Relaxed structures from a DFT study of these cases:
- B on Si's site with added H near the interface of HfO2 on Si(001)
- B on Si's site near the interface of HfO2 on Si(001)

They can include metastable forms and reference structures, such as a clean host or a free molecule. Learned potentials proposed many of the starting structures, and made any amorphous part.

A periodic cell (BH5Hf39O90Si103, charge -2), relaxed in r2SCAN:
238
Lattice="10.8885 0 0 0 10.8885 0 -0.3885 -0.5417 31.6355" pbc="T T T"
O 1.317 9.312 0.144
O 1.179 4.121 0.263
Si 7.627 8.364 0.368
Si 0.154 10.451 0.386
Si 5.362 10.707 0.423
Si 2.396 3.048 0.526
Si 10.858 5.165 0.642
Si 7.435 3.152 0.733
Si 5.819 4.948 0.711
Si 2.387 8.192 0.68
Si 1.229 1.284 1.667
Si 9.319 9.448 1.684
Si 6.532 1.312 1.852
Si 9.296 3.999 1.919
Si 3.966 4.072 1.919
Si 6.687 6.77 1.883
Si 3.925 9.48 1.865
Si 1.135 6.717 1.963
Si 10.717 2.57 3.141
Si 8.007 10.834 3.112
Si 2.542 -0.016 3.171
Si 5.271 8.095 3.221
Si 10.619 8.12 3.198
Si 5.204 2.626 3.288
Si 2.577 5.406 3.269
Si 8.038 5.442 3.291
Si 9.348 1.268 4.542
Si 1.182 3.979 4.534
Si 1.149 9.489 4.52
Si 6.656 9.479 4.531
Si 3.861 1.278 4.636
Si 6.617 4.03 4.576
Si 3.905 6.768 4.621
Si 9.372 6.77 4.655
Si 5.279 -0.085 5.929
Si 10.688 -0.075 5.929
Si 7.994 2.65 5.91
Si 10.745 5.361 5.934
Si 2.509 8.128 5.921
Si 2.509 2.655 5.967
Si 5.257 5.377 5.96
Si 7.975 8.129 5.955
Si 1.14 1.292 7.307
Si 6.63 1.29 7.297
Si 3.89 4.014 7.328
Si 9.356 4.01 7.277
Si 1.195 6.734 7.313
Si 6.624 6.748 7.302
Si 3.901 9.447 7.287
Si 9.342 9.466 7.326
Si 2.535 -0.071 8.622
Si 8.001 5.378 8.632
Si 7.977 -0.067 8.69
Si 5.268 2.643 8.675
Si 10.684 2.661 8.675
Si 2.541 5.379 8.704
Si 5.242 8.072 8.667
Si 10.7 8.085 8.673
Si 3.869 1.266 10.01
Si 6.652 4.035 10.007
Si 9.349 6.706 10.04
Si 6.594 9.434 10.029
Si 1.201 9.457 10.002
Si 9.32 1.324 10.053
Si 1.162 4.004 10.057
Si 3.931 6.704 10.079
Si 10.738 -0.041 11.341
Si 5.228 -0.083 11.373
Si 2.545 2.643 11.398
Si 7.949 2.684 11.423
Si 5.271 5.29 11.437
Si 10.698 5.359 11.443
Si 7.933 8.026 11.377
Si 2.555 8.101 11.38
Si 9.326 9.472 12.584
Si 6.398 1.447 12.708
Si 1.256 6.71 12.747
Si 1.188 1.29 12.787
Si 4.027 3.798 12.817
Si 9.325 4.024 12.849
Si 6.625 6.641 12.825
Si 3.876 9.452 12.789
Si 7.917 0.04 13.762
B 5.163 2.511 13.938
Si -0.169 8.161 13.953
Si 2.706 5.302 14.072
Si 5.229 8.038 14.123
Si 2.581 -0.009 14.196
Si -0.121 2.687 14.185
Si 7.986 5.334 14.302
H 5.893 3.243 14.565
Si 6.682 9.559 15.144
Si 9.196 1.284 15.255
Si 4.102 1.419 15.365
Si 9.495 6.77 15.386
Si 1.17 9.425 15.411
Si 1.342 4.065 15.542
Si 3.984 6.628 15.606
Si 8.126 8.328 16.424
Si 7.41 4.514 16.476
Si 10.339 10.596 16.501
Si 2.051 7.59 16.593
Si 5.525 0.01 16.681
Si 0.371 5.883 16.676
Si 3.036 2.962 16.849
Si 7.737 2.235 16.864
Si 5.28 5.223 17.178
O 9.193 9.489 17.19
O 6.614 1.069 17.347
O 6.984 7.694 17.366
O 4.147 4 17.622
O 4.936 9.934 17.924
O 10.614 0.445 17.967
H 8.616 2.31 18.05
H 2.234 8.017 18
O 0.057 5.52 18.23
O 2.445 2.316 18.264
O 5.597 5.911 18.665
Hf 5.953 8.062 19.038
Hf 9.23 10.271 19.249
Hf 0.993 1.441 19.383
O 7.714 9.038 19.421
O 1.663 10.338 19.512
O 3.87 7.969 19.602
Hf 3.661 10.054 19.65
O 10.585 2.891 19.748
O 8.077 0.905 19.906
Hf 10.094 4.914 19.886
O 8.568 6.232 19.865
O 4.318 1.114 19.958
O 5.965 3.077 20.011
Hf 3.934 3.216 20.101
O 10.118 8.799 20.261
O 2.479 4.605 20.444
Hf 6.812 5.033 20.417
O 8.484 3.823 20.592
O 5.467 9.784 20.604
O 10.491 0.433 20.743
Hf 6.236 0.944 20.759
O 6.506 7.226 20.793
O 2.063 2.015 21.023
O 4.805 5.112 21.065
Hf 3.318 6.654 21.1
Hf 8.393 7.911 21.16
Hf 9.2 2.072 21.321
Hf 0.844 9.626 21.436
O 0.315 5.302 21.496
O 1.493 7.682 21.562
O 2.921 10.128 21.61
O 7.584 9.937 21.907
O 7.309 2.001 22.161
O 4.03 2.922 22.188
Hf 1.646 3.833 22.217
O 4.374 7.704 22.328
O 9.117 6.378 22.419
O -0.241 2.854 22.536
O 6.89 4.975 22.476
O 5.25 0.52 22.639
Hf 3.211 0.929 22.68
Hf 5.687 9.123 22.714
O 10.132 8.756 22.799
O 3.004 5.459 22.907
Hf 0.139 6.788 22.962
Hf 4.996 4.551 23.179
O 1.02 -0.251 23.265
O 7.402 7.999 23.272
O 9.191 0.807 23.404
O 2.024 2.282 23.637
Hf 8.6 9.788 23.707
O 0.837 5.071 24.033
Hf 7.812 6.039 23.996
Hf 0.195 1.506 24.052
Hf 6.785 1.523 24.059
O 1.616 7.756 24.327
O 5.979 3.276 24.374
O 6.646 10.396 24.445
O 3.293 -0.212 24.454
O 5.698 6.019 24.495
O 4.954 8.613 24.734
O 9.922 6.687 24.828
Hf 2.597 6.015 24.911
O 3.641 4.26 25.068
O 8.53 4.444 25.2
Hf 1.651 9.617 25.215
O 0.234 2.884 25.516
O 5.114 1.377 25.58
Hf 10.499 4.829 25.74
O 8.839 9.635 25.699
O 0.72 0.433 25.778
O 7.977 1.539 25.762
O 7.631 7.048 25.85
Hf 4.786 10.308 25.848
Hf 5.653 7.279 26.076
Hf 4.361 3.023 26.386
O 1.396 5.67 26.522
O 3.64 6.847 26.47
Hf 9.395 7.791 26.55
O 0.331 8.742 26.706
O 3.051 9.512 26.748
Hf 7.782 3.309 26.827
O 5.922 4.207 26.885
O 6.214 9.22 27.039
Hf 7.991 -0.113 27.295
Hf 0.462 1.846 27.333
O 2.49 2.713 27.328
O 9.76 3.399 27.34
O 9.887 6.013 27.5
O 9.808 0.512 27.85
O 4.489 0.345 27.921
O 7.091 1.726 28.02
Hf 2.312 6.671 28.089
O 6.086 6.749 28.103
O 8.884 8.913 28.206
O 1.425 0.235 28.531
O 7.814 4.349 28.728
O 3.658 5.301 28.667
Hf -0.08 9.734 28.66
O 4.716 2.967 28.755
Hf 3.113 9.941 28.752
Hf 5.841 4.904 28.869
Hf 10.073 4.638 29.003
O 1.636 8.469 28.965
O 0.514 2.986 29.077
Hf 2.49 3.628 29.145
O 6.929 -0.426 29.178
O 1.185 5.375 29.168
O 4.38 8.481 29.245
Hf 6.359 8.495 29.163
Hf 5.622 1.182 29.268
O 7.473 7.348 30.472
O 10.214 10.224 30.504
O 4.447 -0.003 30.656
O 2.762 2.423 30.722
O 5.35 4.847 30.79
H 7.25 2.265 30.887
O 9.765 5.102 30.908
H 2.648 6.971 31.158
O 6.088 9.015 31.569

A periodic cell (BH5Hf39O90Si103), relaxed in r2SCAN:
238
Lattice="10.8885 0 0 0 10.8885 0 -0.3885 -0.5417 31.6355" pbc="T T T"
O 1.318 9.335 0.148
O 1.198 4.147 0.257
Si 7.626 8.369 0.368
Si 0.155 10.47 0.4
Si 5.345 10.697 0.418
Si 2.407 3.067 0.539
Si 7.433 3.166 0.728
Si 5.82 4.965 0.717
Si 10.871 5.182 0.651
Si 2.381 8.207 0.689
Si 1.233 1.304 1.675
Si 9.315 9.465 1.686
Si 6.523 1.323 1.837
Si 9.3 4.012 1.915
Si 3.971 4.095 1.931
Si 6.69 6.784 1.89
Si 3.919 9.488 1.878
Si 1.135 6.735 1.978
Si 8.002 -0.034 3.11
Si 10.721 2.591 3.145
Si 2.545 0.005 3.179
Si 5.277 8.112 3.229
Si 10.617 8.141 3.207
Si 5.211 2.644 3.291
Si 2.581 5.429 3.281
Si 8.046 5.457 3.292
Si 9.349 1.289 4.543
Si 1.185 3.999 4.54
Si 1.151 9.511 4.528
Si 6.659 9.5 4.535
Si 3.866 1.299 4.641
Si 6.627 4.051 4.583
Si 3.91 6.791 4.631
Si 9.374 6.787 4.662
Si 5.284 -0.062 5.935
Si 10.693 -0.049 5.934
Si 8.005 2.674 5.919
Si 10.751 5.381 5.94
Si 2.515 8.155 5.931
Si 2.514 2.678 5.971
Si 5.266 5.404 5.968
Si 7.978 8.151 5.957
Si 1.149 1.316 7.317
Si 6.635 1.315 7.3
Si 3.898 4.037 7.327
Si 9.369 4.032 7.292
Si 1.2 6.756 7.316
Si 6.627 6.785 7.317
Si 3.905 9.478 7.299
Si 9.345 9.489 7.325
Si 2.547 -0.038 8.64
Si 8.006 5.406 8.633
Si 7.984 -0.042 8.689
Si 5.272 2.669 8.676
Si 10.703 2.685 8.695
Si 2.553 5.402 8.702
Si 5.248 8.118 8.69
Si 10.707 8.112 8.67
Si 3.884 1.304 10.032
Si 6.653 4.061 10.003
Si 9.352 6.739 10.033
Si 1.207 9.48 10.003
Si 9.329 1.335 10.056
Si 1.2 4.026 10.072
Si 3.933 6.732 10.079
Si 6.593 9.501 10.057
Si -0.138 -0.025 11.35
Si 5.243 -0.002 11.438
Si 2.59 2.679 11.445
Si 7.953 2.705 11.408
Si 5.278 5.323 11.435
Si 10.719 5.393 11.418
Si 2.562 8.13 11.383
Si 7.938 8.072 11.367
Si 9.33 9.491 12.594
Si 1.256 6.734 12.741
Si 1.207 1.306 12.788
Si 6.428 1.55 12.796
Si 9.348 4.039 12.79
Si 6.616 6.699 12.801
Si 3.884 9.478 12.793
Si 4.069 3.866 12.883
Si 7.927 0.068 13.781
Si 10.687 8.132 13.961
B 5.25 2.674 14.108
Si 2.687 5.344 14.094
Si 5.215 8.056 14.142
Si 2.59 0 14.2
Si -0.118 2.713 14.153
Si 7.946 5.309 14.204
Si 6.687 9.569 15.145
Si 9.245 1.294 15.263
Si 4.11 1.439 15.402
Si 6.407 3.867 15.407
Si 9.456 6.71 15.392
Si 1.151 9.422 15.414
Si 1.32 4.062 15.529
Si 3.918 6.691 15.65
Si 8.135 8.312 16.397
Si 10.343 10.59 16.52
Si 7.62 2.286 16.64
Si 5.538 -0.001 16.698
Si 0.337 5.845 16.703
Si 1.975 7.604 16.652
Si 2.95 2.916 16.861
Si 5.148 5.126 17.066
O 9.221 9.443 17.19
O 6.671 1.071 17.313
O 7.013 7.648 17.337
O 4.019 3.983 17.645
H 8.276 2.881 17.862
O 4.969 9.927 17.949
O 10.574 0.422 18.002
H 2.124 8.038 18.062
O -0.016 5.407 18.229
O 2.382 2.235 18.26
O 5.79 5.697 18.482
H 7.967 1.676 19.029
Hf 5.96 7.995 18.978
Hf 9.275 10.143 19.252
Hf 0.985 1.388 19.425
O 7.687 9.029 19.396
O 3.901 7.879 19.552
O 1.641 10.287 19.554
O 8.064 0.998 19.728
Hf 3.655 9.982 19.673
O 10.569 2.823 19.794
O 8.589 6.144 19.852
O 4.299 1.047 19.996
O 5.97 2.973 20.024
Hf 10.127 4.85 19.956
Hf 3.929 3.171 20.134
O 10.122 8.695 20.259
Hf 6.82 4.941 20.388
O 2.469 4.557 20.458
O 8.497 3.751 20.622
O 5.455 9.714 20.623
O 6.511 7.119 20.678
O 10.409 0.358 20.758
Hf 6.188 0.852 20.83
O 4.808 5.055 20.996
O 2.038 1.958 21.06
Hf 3.328 6.608 21.102
Hf 8.365 7.822 21.133
Hf 9.258 2.032 21.44
O 0.35 5.283 21.538
Hf 0.861 9.583 21.477
O 1.521 7.653 21.563
O 2.945 10.056 21.628
O 7.616 10.023 21.826
O 7.334 1.92 22.167
O 4.001 2.913 22.202
Hf 1.689 3.822 22.275
O 4.43 7.646 22.304
O 6.895 4.978 22.45
O 9.139 6.37 22.412
O 5.224 0.501 22.645
O -0.227 2.863 22.584
Hf 3.173 0.887 22.709
Hf 5.664 9.113 22.75
O 10.178 8.758 22.818
O 3.035 5.447 22.911
Hf 0.166 6.776 22.989
O 1.076 -0.217 23.246
Hf 5.019 4.55 23.183
O 7.403 8.006 23.157
O 9.248 0.8 23.404
O 2.041 2.276 23.679
Hf 8.612 9.787 23.673
Hf 7.836 6.021 24
Hf 0.226 1.499 24.119
Hf 6.803 1.514 24.099
O 0.873 5.06 24.055
O 5.988 3.266 24.337
O 1.647 7.752 24.326
O 6.676 10.375 24.402
O 3.309 -0.219 24.477
O 5.736 6.013 24.491
O 4.961 8.616 24.733
O 9.946 6.676 24.824
Hf 2.625 6.009 24.943
O 3.675 4.26 25.085
O 8.546 4.448 25.205
Hf 1.671 9.595 25.262
O 5.155 1.369 25.603
O 0.27 2.89 25.554
O 8.875 9.653 25.665
O 0.75 0.425 25.801
O 8.008 1.545 25.758
Hf 10.525 4.835 25.769
O 7.658 7.105 25.783
Hf 4.781 10.306 25.89
Hf 5.683 7.281 26.083
Hf 4.381 3.017 26.419
O 1.421 5.695 26.543
O 3.672 6.859 26.472
Hf 9.423 7.808 26.544
O 0.357 8.736 26.709
O 3.059 9.519 26.778
Hf 7.813 3.31 26.863
O 5.953 4.199 26.883
O 6.227 9.218 27.028
Hf 8.021 -0.12 27.302
Hf 0.492 1.853 27.377
O 2.518 2.718 27.356
O 9.79 3.419 27.358
O 9.891 6.028 27.498
O 4.502 0.343 27.939
O 9.827 0.523 27.857
O 7.112 1.711 28.018
Hf 2.368 6.704 28.121
O 6.139 6.746 28.085
O 8.906 8.929 28.187
O 1.441 0.245 28.553
O 7.835 4.344 28.741
O 3.696 5.303 28.663
Hf -0.063 9.744 28.693
O 4.753 2.966 28.759
Hf 3.131 9.958 28.82
Hf 5.867 4.907 28.883
Hf 10.11 4.667 29.023
O 1.641 8.492 28.988
O 0.541 3.008 29.097
O 6.936 -0.441 29.175
Hf 2.517 3.647 29.171
O 1.219 5.403 29.173
O 4.354 8.417 29.191
Hf 6.346 8.486 29.175
Hf 5.651 1.178 29.284
O 7.471 7.351 30.468
O 10.212 10.243 30.513
O 4.415 -0.057 30.62
O 2.788 2.435 30.736
O 5.358 4.865 30.791
H 7.238 2.282 30.876
O 9.785 5.133 30.914
H 2.643 6.988 31.165
O 6.069 9.004 31.546

A periodic cell (BH5Hf39O90Si103), relaxed in r2SCAN:
238
Lattice="10.8885 0 0 0 10.8885 0 -0.3885 -0.5417 31.6355" pbc="T T T"
O 1.316 9.345 0.156
O 1.191 4.153 0.267
Si 7.635 8.381 0.391
Si 0.153 10.482 0.408
Si 5.351 10.706 0.424
Si 2.401 3.075 0.549
Si 10.864 5.19 0.649
Si 7.431 3.176 0.739
Si 5.82 4.974 0.726
Si 2.379 8.217 0.694
Si 1.227 1.316 1.683
Si 9.316 9.482 1.701
Si 6.519 1.335 1.847
Si 9.295 4.027 1.921
Si 3.966 4.109 1.936
Si 6.684 6.796 1.9
Si 3.917 9.502 1.879
Si 1.126 6.747 1.977
Si 7.999 -0.018 3.119
Si 10.714 2.605 3.149
Si 2.542 0.017 3.182
Si 5.27 8.126 3.232
Si 10.616 8.153 3.213
Si 5.205 2.659 3.296
Si 2.574 5.444 3.281
Si 8.041 5.47 3.298
Si 9.341 1.308 4.549
Si 1.176 4.016 4.539
Si 1.146 9.527 4.531
Si 6.65 9.517 4.537
Si 3.858 1.316 4.642
Si 6.619 4.067 4.587
Si 3.899 6.809 4.631
Si 9.367 6.804 4.665
Si 5.275 -0.044 5.935
Si 10.685 -0.031 5.934
Si 7.995 2.692 5.923
Si 10.743 5.398 5.94
Si 2.508 8.171 5.933
Si 2.503 2.696 5.968
Si 5.256 5.424 5.967
Si 7.969 8.169 5.956
Si 1.139 1.336 7.314
Si 6.623 1.335 7.3
Si 3.882 4.059 7.321
Si 9.359 4.053 7.292
Si 1.189 6.775 7.315
Si 6.615 6.806 7.314
Si 3.896 9.498 7.298
Si 9.333 9.51 7.323
Si 2.536 -0.018 8.635
Si 7.995 5.43 8.63
Si 7.971 -0.021 8.687
Si 5.254 2.693 8.666
Si 10.692 2.704 8.691
Si 2.539 5.423 8.7
Si 5.238 8.139 8.688
Si 10.693 8.133 8.664
Si 3.868 1.331 10.024
Si 6.633 4.087 9.988
Si 9.337 6.767 10.03
Si 1.19 9.503 9.993
Si 9.316 1.357 10.05
Si 1.181 4.048 10.07
Si 3.918 6.757 10.073
Si 6.581 9.522 10.056
Si 10.733 -0.008 11.344
Si 5.231 0.029 11.426
Si 2.57 2.7 11.439
Si 7.931 2.731 11.388
Si 5.267 5.351 11.424
Si 10.697 5.416 11.414
Si 7.928 8.1 11.371
Si 2.543 8.156 11.37
Si 9.317 9.52 12.604
Si 1.236 6.762 12.728
Si 1.18 1.329 12.779
Si 6.428 1.569 12.786
Si 9.302 4.07 12.774
Si 6.601 6.726 12.798
Si 3.861 9.518 12.769
Si 4.061 3.888 12.861
Si 7.924 0.103 13.801
Si 10.672 8.151 13.964
B 5.244 2.699 14.082
Si 10.7 2.722 14.117
Si 2.676 5.368 14.061
Si 5.208 8.117 14.107
Si 2.563 0.023 14.191
Si 7.917 5.336 14.22
Si 6.67 9.606 15.149
Si 9.211 1.334 15.309
Si 4.131 1.456 15.36
Si 6.396 3.841 15.417
Si 1.238 4.098 15.437
Si 9.428 6.746 15.405
Si 1.126 9.448 15.416
Si 3.902 6.762 15.583
Si 8.105 8.349 16.42
Si 10.323 -0.275 16.541
Si 1.966 7.628 16.64
Si 5.535 0.029 16.717
Si 7.613 2.316 16.748
Si 2.79 2.848 16.7
Si 0.322 5.87 16.694
Si 5.192 5.268 16.975
O 9.181 9.486 17.192
O 6.977 7.653 17.334
O 6.648 1.09 17.359
O 3.784 4.167 17.533
H 8.272 2.975 17.909
O 4.953 9.933 17.931
O 10.598 0.418 18.019
O 2.29 2.184 18.099
H 3.166 4.678 18.099
H 2.151 8.025 18.056
O 0.042 5.407 18.225
O 5.709 5.71 18.465
Hf 5.974 8.005 19.025
Hf 9.259 10.218 19.288
Hf 1.021 1.384 19.434
O 7.723 8.99 19.411
O 1.688 10.281 19.541
O 3.913 7.87 19.57
Hf 3.689 9.997 19.679
O 10.621 2.839 19.784
O 8.611 6.14 19.834
O 8.133 0.892 19.871
O 4.386 1.041 19.957
O 6.031 3.006 20.016
Hf 10.154 4.852 19.955
Hf 4.041 3.122 20.339
O 10.125 8.732 20.31
O 2.559 4.534 20.404
Hf 6.865 4.929 20.436
O 5.496 9.676 20.605
O 8.548 3.773 20.664
O 6.533 7.087 20.695
O 10.52 0.372 20.772
Hf 6.312 0.795 20.78
O 2.145 1.979 21.042
O 4.864 5.035 21.091
Hf 3.368 6.61 21.143
Hf 8.393 7.826 21.138
Hf 9.237 1.999 21.375
O 0.408 5.283 21.516
Hf 0.884 9.583 21.475
O 1.558 7.646 21.58
O 2.976 10.058 21.628
O 7.597 9.948 21.891
O 7.33 1.914 22.171
O 4.119 2.847 22.313
Hf 1.676 3.801 22.261
O 4.458 7.645 22.335
O 9.186 6.361 22.401
O 6.955 4.953 22.491
O -0.198 2.831 22.551
O 5.262 0.43 22.651
Hf 3.212 0.834 22.764
Hf 5.706 9.114 22.78
O 3.057 5.404 22.922
O 10.226 8.756 22.865
Hf 0.2 6.773 22.995
O 1.12 -0.223 23.246
O 7.445 7.972 23.204
Hf 5.078 4.54 23.255
O 9.261 0.767 23.382
O 2.058 2.269 23.662
Hf 8.644 9.76 23.708
Hf 7.884 6.024 24.011
Hf 0.235 1.485 24.089
Hf 6.802 1.487 24.087
O 0.884 5.042 24.05
O 1.676 7.727 24.345
O 6.092 3.273 24.411
O 3.327 -0.262 24.502
O 5.771 6.009 24.514
O 6.699 10.353 24.461
O 9.966 6.666 24.831
O 4.99 8.594 24.761
Hf 2.645 5.979 24.95
O 3.717 4.237 25.104
O 8.579 4.439 25.209
Hf 1.683 9.569 25.286
O 0.285 2.866 25.542
O 5.129 1.359 25.569
O 8.027 1.515 25.749
O 8.906 9.626 25.693
O 0.753 0.402 25.791
Hf 10.544 4.808 25.769
O 7.682 7.073 25.824
Hf 4.816 10.287 25.905
Hf 5.705 7.263 26.111
Hf 4.391 2.989 26.449
O 1.44 5.662 26.544
O 3.688 6.831 26.484
Hf 9.443 7.779 26.57
O 0.384 8.706 26.735
Hf 7.81 3.293 26.823
O 3.083 9.493 26.792
O 5.952 4.193 26.904
O 6.253 9.201 27.055
Hf 8.037 -0.134 27.302
O 9.788 3.382 27.346
Hf 0.496 1.829 27.366
O 2.522 2.701 27.361
O 9.914 5.996 27.503
O 4.52 0.336 27.936
O 9.842 0.499 27.865
O 7.107 1.697 27.994
Hf 2.366 6.678 28.124
O 6.153 6.736 28.117
O 8.926 8.904 28.209
O 1.455 0.227 28.552
O 7.849 4.322 28.733
O 3.698 5.289 28.679
Hf -0.048 9.728 28.71
O 4.757 2.951 28.775
Hf 3.149 9.941 28.822
Hf 5.883 4.892 28.891
Hf 10.097 4.628 29.018
O 1.664 8.474 29.008
O 0.539 2.983 29.093
O 6.962 -0.441 29.19
Hf 2.512 3.633 29.176
O 1.218 5.378 29.176
O 4.391 8.43 29.223
Hf 6.378 8.483 29.193
Hf 5.669 1.169 29.285
O 7.496 7.358 30.498
O 10.214 10.254 30.521
O 4.43 -0.045 30.628
O 2.781 2.433 30.75
O 5.372 4.866 30.801
H 7.237 2.292 30.887
O 9.779 5.123 30.907
H 2.642 6.993 31.175
O 6.082 9.016 31.567

A periodic cell (BH5Hf39O90Si103), relaxed in HSE06:
238
Lattice="10.8885 0 0 0 10.8885 0 -0.3885 -0.5417 31.6355" pbc="T T T"
O 1.321 9.341 0.178
O 1.187 4.141 0.292
Si 7.623 8.384 0.389
Si 0.158 10.476 0.411
Si 5.351 10.708 0.436
Si 2.402 3.072 0.561
Si 5.823 4.968 0.737
Si 10.867 5.184 0.665
Si 2.379 8.217 0.72
Si 7.431 3.174 0.77
Si 1.229 1.309 1.694
Si 9.316 9.475 1.702
Si 6.52 1.328 1.867
Si 9.299 4.023 1.938
Si 3.97 4.1 1.948
Si 6.686 6.793 1.903
Si 3.92 9.501 1.897
Si 1.129 6.738 1.995
Si 8.003 -0.029 3.128
Si 2.542 0.013 3.195
Si 10.718 2.596 3.16
Si 5.273 8.118 3.243
Si 10.612 8.146 3.22
Si 5.205 2.65 3.309
Si 2.579 5.433 3.294
Si 8.041 5.467 3.305
Si 1.148 9.515 4.537
Si 6.657 9.504 4.546
Si 9.347 1.296 4.556
Si 1.183 4.003 4.55
Si 6.623 4.058 4.592
Si 3.906 6.797 4.642
Si 3.861 1.305 4.657
Si 9.369 6.794 4.675
Si 5.28 -0.059 5.942
Si 10.69 -0.045 5.942
Si 8 2.679 5.926
Si 10.748 5.385 5.946
Si 2.51 8.158 5.937
Si 2.509 2.683 5.982
Si 5.262 5.409 5.975
Si 7.974 8.156 5.967
Si 1.144 1.318 7.322
Si 6.631 1.319 7.303
Si 3.895 4.041 7.332
Si 9.366 4.036 7.295
Si 1.196 6.758 7.32
Si 6.622 6.788 7.322
Si 3.901 9.48 7.302
Si 9.342 9.493 7.331
Si 2.542 -0.037 8.639
Si 8.001 5.408 8.633
Si 7.979 -0.038 8.69
Si 5.267 2.67 8.677
Si 10.697 2.686 8.696
Si 2.548 5.405 8.703
Si 5.243 8.12 8.691
Si 10.702 8.114 8.67
Si 3.879 1.304 10.029
Si 6.649 4.063 9.999
Si 9.347 6.74 10.029
Si 1.202 9.481 9.999
Si 9.323 1.337 10.055
Si 1.195 4.026 10.069
Si 3.928 6.733 10.077
Si 6.588 9.503 10.054
Si 10.745 -0.026 11.343
Si 5.238 -0.001 11.433
Si 2.584 2.677 11.437
Si 7.947 2.706 11.402
Si 5.272 5.322 11.427
Si 10.713 5.392 11.411
Si 2.555 8.131 11.376
Si 7.931 8.072 11.358
Si 9.322 9.49 12.582
Si 1.251 6.733 12.73
Si 1.202 1.304 12.777
Si 6.421 1.552 12.787
Si 9.342 4.038 12.781
Si 6.611 6.698 12.789
Si 3.879 9.477 12.784
Si 4.065 3.861 12.87
Si 7.919 0.066 13.766
Si 10.679 8.13 13.944
Si -0.123 2.71 14.139
B 5.243 2.673 14.094
Si 2.68 5.339 14.073
Si 5.209 8.053 14.127
Si 2.584 -0.001 14.187
Si 7.938 5.309 14.19
Si 6.677 9.569 15.13
Si 9.24 1.289 15.244
Si 4.106 1.441 15.383
Si 6.398 3.866 15.388
Si 9.448 6.711 15.374
Si 1.144 9.416 15.392
Si 1.315 4.062 15.507
Si 3.912 6.68 15.623
Si 8.129 8.316 16.381
Si 10.338 10.584 16.504
Si 7.613 2.282 16.613
Si 1.97 7.593 16.62
Si 5.53 0.001 16.681
Si 0.327 5.84 16.68
Si 2.945 2.917 16.841
Si 5.14 5.122 17.05
O 9.215 9.442 17.176
O 6.666 1.07 17.285
O 7.012 7.663 17.329
O 4.011 3.981 17.621
H 8.268 2.873 17.834
O 4.962 9.941 17.939
O 10.577 0.409 17.987
H 2.138 8.024 18.028
O 2.369 2.229 18.228
O -0.034 5.402 18.203
O 5.783 5.695 18.462
H 7.951 1.653 19.016
Hf 5.962 7.996 18.972
Hf 9.279 10.137 19.239
Hf 0.987 1.388 19.409
O 7.695 9.02 19.4
O 3.904 7.889 19.546
O 1.645 10.292 19.548
O 8.058 0.987 19.719
Hf 3.661 9.99 19.672
O 10.571 2.82 19.789
Hf 10.13 4.846 19.94
O 8.594 6.138 19.863
O 4.302 1.053 20.004
O 5.968 2.974 20.041
Hf 3.932 3.177 20.15
O 10.121 8.699 20.26
Hf 6.822 4.94 20.394
O 2.477 4.569 20.463
O 8.502 3.748 20.609
O 5.459 9.722 20.617
O 10.41 0.359 20.738
O 6.515 7.111 20.663
Hf 6.188 0.853 20.836
O 2.046 1.973 21.042
O 4.812 5.057 21
Hf 3.333 6.615 21.103
Hf 8.364 7.819 21.129
Hf 9.264 2.032 21.428
O 0.345 5.282 21.531
Hf 0.859 9.584 21.469
O 1.52 7.655 21.562
O 2.939 10.063 21.619
O 7.606 10.015 21.835
O 7.345 1.909 22.171
O 3.994 2.921 22.206
Hf 1.687 3.828 22.271
O 4.435 7.653 22.298
O 9.141 6.378 22.419
O 6.898 4.976 22.453
O 5.221 0.503 22.646
O -0.226 2.859 22.576
Hf 3.167 0.886 22.703
O 10.183 8.762 22.816
Hf 5.668 9.117 22.753
O 3.039 5.456 22.91
Hf 0.165 6.778 22.987
O 1.085 -0.212 23.237
Hf 5.019 4.557 23.186
O 7.406 8.004 23.155
O 9.264 0.79 23.397
O 2.037 2.276 23.665
Hf 8.611 9.785 23.671
Hf 7.84 6.02 24.005
Hf 0.228 1.5 24.112
Hf 6.79 1.515 24.102
O 0.877 5.066 24.052
O 5.973 3.261 24.339
O 1.643 7.752 24.328
O 6.678 10.377 24.397
O 3.315 -0.225 24.472
O 5.749 6.011 24.495
O 4.973 8.612 24.739
O 9.947 6.669 24.826
Hf 2.622 6.012 24.94
O 3.68 4.271 25.081
O 8.551 4.446 25.215
Hf 1.676 9.598 25.258
O 5.152 1.365 25.61
O 0.27 2.886 25.553
O 8.872 9.644 25.662
O 0.758 0.428 25.791
O 7.998 1.542 25.757
Hf 10.528 4.832 25.771
O 7.664 7.101 25.787
Hf 4.786 10.3 25.889
Hf 5.692 7.277 26.091
Hf 4.385 3.023 26.41
O 1.427 5.695 26.541
O 3.674 6.856 26.472
Hf 9.433 7.805 26.541
O 0.357 8.745 26.704
O 3.064 9.522 26.772
Hf 7.823 3.304 26.874
O 5.96 4.182 26.896
O 6.226 9.206 27.031
Hf 8.034 -0.126 27.304
Hf 0.504 1.85 27.373
O 2.53 2.715 27.357
O 9.802 3.421 27.359
O 9.903 6.025 27.498
O 4.517 0.325 27.944
O 9.841 0.517 27.854
O 7.134 1.701 28.029
Hf 2.375 6.689 28.119
O 6.139 6.737 28.097
O 8.923 8.93 28.182
O 1.45 0.238 28.549
O 7.841 4.337 28.741
O 3.704 5.289 28.664
Hf -0.054 9.743 28.693
O 4.761 2.951 28.769
Hf 3.138 9.95 28.81
Hf 5.869 4.891 28.894
Hf 10.122 4.662 29.025
O 1.651 8.482 28.974
O 0.552 3.005 29.089
O 6.947 -0.453 29.169
Hf 2.526 3.636 29.178
O 1.233 5.389 29.174
O 4.361 8.423 29.203
Hf 6.347 8.48 29.18
Hf 5.666 1.164 29.283
O 7.466 7.368 30.491
O 10.233 10.239 30.519
O 4.44 -0.045 30.635
O 2.775 2.446 30.759
O 5.372 4.843 30.805
H 7.24 2.285 30.92
O 9.8 5.121 30.917
H 2.641 6.999 31.198
O 6.072 9.018 31.576
